{"formula": "Sr2FeSnO6", "sg": "I4/m", "xc": "r2SCAN+U", "volume [Å³ per atom]": 12.4}
{"formula": "double perovskite Pb2MgTeO6", "sg": "R-3, rhombohedral", "xc": "r2SCANh", "calculated band gap [eV]": 4.17}
{"formula": "TlCuMn3S4", "sg": "Cmme, orthorhombic", "case": "transition: Néel", "xc": "r2SCAN fit to orders, mean field", "mean-field Néel temperature by the fit to orders [K]": 1602}
{"formula": "Na2CuF5", "sg": "P4/m", "xc": "r2SCAN meta-GGA", "density [g/cm³]": 2.93, "energy above competing phases [meV/atom]": 77, "cohesive energy [eV/atom]": 3.62}
{"formula": "rock-salt barium oxide", "case": "gap: G0W0, wavelength: 589, thickness: 500", "xc": "r2SCAN with independent particles and G0W0's gap, at 589 nm", "refractive index at 589 nm, if that lies below the direct gap": 1.92, "birefringence at 589 nm, if that lies below the direct gap": 0.000}
{"formula": "K2AuCrF6", "sg": "I4/mmm, tetragonal", "xc": "r2SCAN+U", "volume [Å³ per atom]": 16.5}
{"formula": "TaRhPt", "sg": "Imm2, orthorhombic", "xc": "r2SCAN meta-GGA", "formation energy [eV per atom]": -0.66}
{"formula": "Y2ScAs2", "sg": "P4/mbm, tetragonal", "xc": "DFT (PBE)", "net magnetic moment [μB per atom]": 0.00}
{"formula": "RuReO4", "sg": "P2/c, monoclinic", "xc": "DFT (PBEsol)", "formation energy [eV per atom]": -1.34}
{"formula": "Ba2FeAlO6", "sg": "P6_3mc, hexagonal", "xc": "r2SCAN+U", "largest atomic moment [μB]": 2.83, "magnetisation [T]": 0.00, "lead of parallel spins over the best other order [meV per magnetic atom]": -5}
{"formula": "TiInB", "sg": "R-3m, rhombohedral", "xc": "r2SCAN meta-GGA", "net magnetic moment [μB per atom]": 0.00}
{"formula": "arsenic monofluoride", "sg": "P2_1/m, monoclinic", "xc": "HSE06 hybrid DFT", "calculated band gap [eV]": 0.00}
{"formula": "Tl2HgTe2", "sg": "Pbam", "xc": "HSE06 hybrid DFT", "calculated band gap [eV]": 0.31}
{"formula": "LiLa2BiO6", "sg": "P2_1/c, monoclinic", "xc": "r2SCAN meta-GGA", "mass that the first step gives off as O2 [%]": 1.4}
{"formula": "cubic Cs2AgCrCl6", "xc": "r2SCAN+rVV10", "density [g/cm³]": 4.07, "energy above competing phases [meV/atom]": -14, "cohesive energy [eV/atom]": 3.43}
{"formula": "NiFeO2(OH)2", "sg": "P1, triclinic", "xc": "r2SCAN+rVV10", "largest atomic moment [μB]": 3.77, "magnetisation [T]": 0.00, "lead of parallel spins over the best other order [meV per magnetic atom]": -40}